First-principles data

| crystal | case | functional | remark | energy of the transition state relative to the neutral dangling bond alone, H2 in the gas and a hole at the valence edge of 3C-SiC [eV] |
|---|---|---|---|---|
| a Si dangling bond (backed by two C and one O) near the interface of SiO2 on 3C-SiC(001) | 0.8 Å into the 3C-SiC from interface 1, total charge +1, reaction: Si-H + H in a bond of the channel → bare Si + H2 | r2SCAN | one path at one site in one model; the bonds that change differ from those named; more than one step, with one saddle converged; the same calculation in HSE06 missed its lab check | 0.08 |